{"formula": "gas-phase reaction GeH3(NMe2) → GeH2 + HNMe2", "xc": "CCSD(T)//PBE0-D3(BJ)", "remark": "not checked against measurements", "ΔH^‡(298 K), single step [kJ mol⁻¹]": 216.1}
{"formula": "interstitial H near the interface of Si3N4 on Si(001)", "case": "7.2 Å into the Si from interface 1, bonded to 2 Si at charge +1, bonded to 1 Si at charge -1", "xc": "HISS", "remark": "one site in one model; the same calculation in HSE06 missed its lab check", "U_eff (q = 0) [eV]": -0.21}
{"formula": "tetragonal P42/nmc HfO2 with Ge substituting 25% of the cations", "case": "stress-free, one quasi-random Hf24Ge8O64 cell", "xc": "r2SCAN+rVV10", "remark": "the tetragonal cell is distorted, and is tetragonal only on average", "density (ρ) [g/cc]": 9.395}
{"formula": "silanol-terminated SiO2(101) in the α-cristobalite structure, α_OH = 4.9 OH/nm² (single silanols only)", "case": "reaction Hf-O-H* + Hf(NMe2)4 → Hf-O-Hf(NMe2)3* + HNMe2 (next cycle's ligand exchange; following O-H* + HfCl4 → O-HfCl3* + HCl and then O-HfCl3* + H2O → O-HfCl2(OH)* + HCl and then O-HfCl2(OH)* + H2O → O-HfCl(OH)2* + HCl and then O-HfCl(OH)2* + H2O → O-Hf(OH)3* + HCl; the grafted Hf is bonded to one O and one OH of the surface), 1.63 nm² cell", "xc": "rev-vdW-DF2//r2SCAN+rVV10", "remark": "r2SCAN+rVV10 missed its lab check on barriers; a lower path may exist; other bonds change too", "E_a from the adsorbed state [eV]": 0.23, "energy of the transition state above the separated reactants [eV]": -1.60, "ΔE‡_rev (adsorbed products) [eV]": 1.04, "overall reaction barrier, maximum energy rise from any state to a subsequent state, including product desorption [eV]": 1.28}
{"formula": "bare Si(100), with buckled dimers (p(2×2)) versus amorphous Si2N2O with 1.7 NH2, 3.4 OH and 3.4 NH per nm²", "case": "initial uptake of PCl3 with no inhibitor, precursor at 10 Pa", "xc": "transition-state theory on r2SCAN+rVV10 (no better than guessing on published processes)", "remark": "this method missed its lab check on sticking probabilities; first steps on ideal surfaces, not a film's selectivity; one patch of a glass that a learned potential made; the slab has a lower form; this approach missed its lab check on selectivity; uptake on Si2N2O may be too high; uptake on bare Si may be too high", "log10 of the ratio of the uptake rate on bare Si to that on Si2N2O at 400 °C": 8.8, "log10 of the ratio of the uptake rate on bare Si to that on Si2N2O at 500 °C": 8.3, "log10 of the ratio of the uptake rate on bare Si to that on Si2N2O at 600 °C": 7.8}
{"formula": "cubic SrTiO3", "sg": "Pm-3m", "case": "La on Ti's site", "xc": "r2SCAN with HSE06 band edges", "remark": "this method missed its lab check", "q_max (stable charge states) [e]": 1, "lowest stable defect charge state [e]": -1}
{"formula": "gas-phase ion-pair formation e⁻ + AlMe2(SiH3) → AlMe2⁺ + SiH3⁻ + e⁻", "xc": "r2SCAN-D4//ωB97X-D3(BJ)", "remark": "not checked against measurements", "thermodynamic threshold (T = 0 K) [eV]": 7.79}
{"formula": "triclinic ordered GeSe0.75S0.25", "sg": "P-1", "case": "C dopant on a Ge site, an ordered alloy, on the 2i site with 3 Se neighbours at a mean 2.55 Å", "xc": "HSE06", "remark": "a charge may not be stable", "(+1/+2) double donor level above the valence band [eV]": 0.16, "(+1/+2) double donor level below the conduction band [eV]": 1.32}
{"formula": "3C-SiC", "case": "B dopant on a C site, 3C polytype, charge 0, spin 1/2, about C1 symmetry, nucleus: C with 4 Si at 1.88 to 1.91 Å, 3.04 Å from the atom with the most spin", "xc": "HSE06", "¹³C hyperfine tensor eigenvalue with the smallest absolute value [MHz]": 5.39, "intermediate-magnitude principal value of the ¹³C hyperfine tensor [MHz]": 5.55, "largest-magnitude principal value of the ¹³C hyperfine tensor [MHz]": 23.1, "core spin-polarisation contribution to the ¹³C Fermi contact term [MHz]": -6.46}
{"formula": "m-HfO2", "case": "pair made of a Sn dopant on a Hf site and H at an interstitial site, charge 0, spin 1/2, about C1 symmetry, nucleus: Hf with 7 O at 2.06 to 2.23 Å, 3.95 Å from the atom with the most spin", "xc": "r2SCAN on HSE06 geometries", "remark": "this charge is never the stable one", "local spin population from Voronoi analysis [electrons]": 0.008}
{"formula": "diamond cubic Si", "sg": "Fd-3m", "case": "In on Si's site next to interstitial C, charge 0, spin 1/2, about Cs symmetry", "xc": "r2SCAN on HSE06 geometries", "remark": "sensitive to the k-mesh", "total spin population on the C atoms [electrons]": 0.53, "total spin population on the In atoms [electrons]": 0.00, "total spin population on the Si atoms [electrons]": 0.47}
{"formula": "intermediate 2 of the SiF3-N(SiH3)2 + H2SO4 reaction (Si–N cleavage, aqueous, silicon nitride cluster model)", "case": "3 further explicit waters, etchant at 1 mol/L, its parts already together, associative path; at this point: adduct", "xc": "ωB97M-V/SMD//B3LYP-D4", "WBI of the Si–N bond to the leaving group": 0.55, "IAO charge on the central Si atom [e]": 2.01, "partial charge on the leaving nitrogen from intrinsic atomic orbital analysis [e]": -1.12, "bond order (Wiberg) of the new Si–O linkage": 0.63}
{"formula": "Ge-substituted rutile TiO2 (5 Ge_Ti per 8-f.u. cell)", "case": "one quasi-random cell, stress-free", "xc": "PBEsol", "remark": "not checked against measurements", "formation energy ΔE_f with respect to 0.375 TiO2 + 0.625 GeO2, both in the rutile structure [meV per formula unit]": 65.1}
{"formula": "molybdenite (MoS2)", "sg": "P63/mmc", "case": "Pt dopant on a Mo site", "xc": "DD-RSH-CAM", "shortest Pt–S separation, defect charge -2 [Å]": 2.30, "distance of the Pt atom from the lattice site, charge -2 [Å]": 0.65}
{"formula": "amorphous In-Zn oxide (In:Zn = 1:3)", "case": "O atom (bonded to 2 In and 2 Zn; 3.68 Å from the defect) at an O vacancy holding one H (charge -1; as H on metal; the missing O was bonded to 1 In and 3 Zn; nearest metals Zn at 1.5 Å, Zn at 2.0 Å, Zn at 2.1 Å, In at 2.1 Å and In at 3.5 Å)", "xc": "HSE06 on r2SCAN geometries", "remark": "such values missed their lab check; a learned potential made the glass; it may ionize in a larger cell; metals trap two of the electrons, and in HSE06 such forms are almost never as stable as charge +1; the sign means little, as η is near 1", "¹⁷O C_Q [MHz]": -2.13}
{"formula": "In-Ga-Zn oxide (amorphous, 1:4:1 metal atomic ratio)", "case": "O atom (bonded to 1 In and 2 Ga; 2.84 Å from the defect) at an O vacancy (charge 0; the missing O was bonded to 1 In and 2 Ga; nearest metals Ga at 1.6 Å, Ga at 1.7 Å, In at 2.0 Å, Ga at 3.0 Å and Ga at 3.3 Å)", "xc": "LAK on r2SCAN geometries", "remark": "such values missed their lab check; a learned potential made the glass", "¹⁷O C_Q [MHz]": 5.21}
{"formula": "single F adatom on clean α-Al2O3(0001)", "xc": "rev-vdW-DF2", "remark": "not checked against measurements", "adatom binding energy relative to the free atom (negative = bound) [eV]": -3.838}
{"formula": "D022 Al3V", "sg": "I4/mmm", "case": "r2SCAN structure", "xc": "HSE06 + Boltzmann transport with a constant relaxation time", "remark": "the same calculation in r2SCAN missed its lab check on Hall coefficients for a constant mean free path; its Fermi surface is small, so slight doping could change this greatly; the mean Hall coefficient's sign depends on the scattering that is assumed", "initial slope dρ_H/dB of the ordinary Hall resistivity for B ∥ a at 295 K (negative if electron-like) [×10⁻¹⁰ m³/C]": -281, "ordinary part of the weak-field Hall coefficient at 295 K for H//c (R_H < 0 if electron-like) [×10⁻¹⁰ m³/C]": -149, "295 K ordinary Hall coeff. (low field, avg. over directions, − for electrons, + for holes) [×10⁻¹⁰ m³/C]": -237}
{"formula": "B-doped layered hexagonal AlN (16.7% of cation sites, layers held flat)", "case": "stress-free, one quasi-random Al40B8N48 cell", "xc": "LDA", "remark": "not checked against measurements", "a-axis lattice constant [Å]": 3.114, "lattice constant c [Å]": 4.422}
{"formula": "ZnO (wurtzite, P6_3mc)", "case": "(0001) film at +3% biaxial strain", "xc": "PBEsol", "remark": "not checked against measurements", "electromechanical coupling factor kt² [%]": 15.1}
{"formula": "cubic Y2O3", "sg": "Ia-3", "case": "Pd on Y's site, on the 8a site with 6 O neighbours at a mean 2.28 Å", "xc": "HSE06", "remark": "a charge may not be stable; a further charge may be stable", "q_max (stable charge states) [e]": 1}
{"formula": "the gas-phase dissociation RuH3 → RuH2 + H", "xc": "CCSD(T)//ωB97X-D3(BJ)", "remark": "not checked against measurements", "0 K bond dissociation energy [eV]": 2.57}
{"formula": "dissociative electron ionisation of an isolated Zr(SiH3)Cl3 molecule into ZrCl3⁺, neutral SiH3 and 2 outgoing electrons", "xc": "PBE0-D3(BJ)//ωB97X-D3(BJ)", "remark": "not checked against measurements", "thermodynamic threshold (T = 0 K) [eV]": 10.13}
{"formula": "uncovered GaAs (110) crystal face", "case": "etch step HCl(g) → Cl (on 1 Ga) + H (on 1 As) (HCl splitting its H-Cl bond, starting over Ga and As), 1.35 nm² cell", "xc": "HSE06-D3(BJ)//r2SCAN+rVV10", "remark": "not checked against measurements; a barrierless path may exist; a lower path may exist", "E_a (from the adsorbed state) [eV]": 0.45, "ΔE_TS vs. isolated reactants [eV]": 0.08, "energy barrier for the reverse reaction [eV]": 1.42, "overall E_a (max. rise from any state to a later state) [eV]": 0.45}
{"formula": "NH2/NH-terminated amorphous Si3N4 (4.3 NH2/nm², 4.3 NH/nm²)", "case": "reaction N-H* + HfCl4 → N-HfCl3* + HCl at a full inhibitor layer of butyltrihydroxysilane (bound by Si(nBu)(OH)3 + NH2* → SiC4H11O3* + NH3; 3.4 per nm²), less one molecule per cell,, 1.16 nm² cell", "xc": "r2SCAN+rVV10", "remark": "not checked against measurements; an unconfirmed saddle; its edge-sharing tetrahedra may be unusually reactive; one patch of a glass that a learned potential made; the reference layer relaxed to a lower form; the slab has a lower form", "saddle-point energy relative to the isolated reactants [eV]": 0.02, "activation barrier relative to the adsorbed state [eV]": 1.77, "change in transition-state energy due to the inhibitor (inhibited − uninhibited, most favorable site on each) [eV]": 1.31}
{"formula": "fluorinated bixbyite In2O3(111), with 3.4 bridging F per nm², after replacing 2.3 O per nm² by 2 F each", "case": "1.78 nm² cell", "xc": "r2SCAN+rVV10", "remark": "a rebuilt layer, which a real surface needn't reach", "mean Bader charge per added fluorine atom bonded to 2 In [e]": -0.76, "mean F-In bond length for added fluorine bonded to 2 In [Å]": 2.182}
{"formula": "Mo(110), with half a layer of O in threefold hollows (2×1)", "case": "Si atom (bonded to O and 3 C) of intact adsorbed SiMe3(OMe), coverage 0.89 per nm²", "xc": "r2SCAN ΔSCF on r2SCAN+rVV10 geometries", "remark": "its lab check passed, but had no case like this; at best metastable, as a reacted form is lower; the hole is probably overscreened in this small cell", "binding energy E_b of the silicon 2p3/2 level with respect to the Fermi energy after calibration to one experimental line [eV]": 101.37}
{"formula": "surface reaction TiBr4(ads) + H(ads) → TiBr3(ads) + HBr(ads) on γ-TiAl(110), Al-terminated", "xc": "harmonic transition-state theory on optB88-vdW//rev-vdW-DF2", "remark": "the same calculation in rev-vdW-DF2 missed its lab check on barriers; only an estimate, as no saddle converged", "log10 of the forward rate constant in site⁻¹ s⁻¹ at 200 °C and unit coverages": -7.4, "log10 of the forward rate constant in site⁻¹ s⁻¹ at 300 °C and unit coverages": -3.5, "log10 of the forward rate constant in site⁻¹ s⁻¹ at 400 °C and unit coverages": -0.8, "lg(k_rev/s⁻¹) at 300 °C, site-normalised, unit coverages": 12.1}
{"formula": "free-standing Hf0.5Zr0.5O2 slab (parent phase: monoclinic P21/c, orientation: (010), cation layers: 6)", "case": "Hf and Zr in alternate planes, with 1 × (O replaced by 2 F) on each face per 27 Å² cell", "xc": "r2SCAN+rVV10", "remark": "not checked against measurements", "bond length averaged over cation layer 1 counting inward from the surface with the higher vacuum level E_vac [Å]": 2.092, "bond length averaged over cation layer 2 counting inward from the surface with the higher vacuum level E_vac [Å]": 2.131, "bond length averaged over cation layer 3 counting inward from the surface with the higher vacuum level E_vac [Å]": 2.135, "bond length averaged over cation layer 4 counting inward from the surface with the higher vacuum level E_vac [Å]": 2.135, "bond length averaged over cation layer 5 counting inward from the surface with the higher vacuum level E_vac [Å]": 2.135, "bond length averaged over cation layer 6 counting inward from the surface with the higher vacuum level E_vac [Å]": 2.094}
{"formula": "interstitial Al in amorphous Si4O5N2", "case": "charge +3, mean over cells' lowest sites", "xc": "r²SCAN", "remark": "a learned potential made the glass", "q_Bader(Al) [e]": 2.53, "spin moment of the whole cell (N↑ − N↓) [μB]": 0}
{"formula": "reaction Y(SiH3)Cl2(g) + e⁻ → YCl2(g) + SiH3⁺(g) + 2e⁻", "xc": "ωB97M-V//ωB97X-D3(BJ)", "remark": "not checked against measurements", "thermodynamic threshold (T = 0 K) [eV]": 10.49}
{"formula": "the gas-phase reaction Pt(MeCp)HMe2 → Pt(MeCp)Me + CH4", "xc": "transition-state theory on r2SCAN-D4//PBE0-D3(BJ)", "remark": "not checked against measurements; the saddle lies below the separated products; a ground state's spin is unsure", "lg(k∞/s⁻¹) at T = 200 °C": 4.6, "lg(k∞/s⁻¹) at T = 300 °C": 6.2, "lg(k∞/s⁻¹) at T = 400 °C": 7.3}